Simulation summary

| Formula | Space group | Method | Atomic volume [Å³ per atom] |
|---|---|---|---|
| SbNH3Cl5 | P1 | optB86b-vdW | 21.1 |
| cubic MgRaRb2Br6 | Fm-3m, No. 225 | r2SCAN+rVV10 | 39.0 |
| orthorhombic Ir2Sc2Lu5S2 | Imm2, No. 44 | DFT-PBE | 21.5 |
| tetragonal NiMnBaAs2 | P4/nmm, No. 129 | DFT-r2SCAN | 21.7 |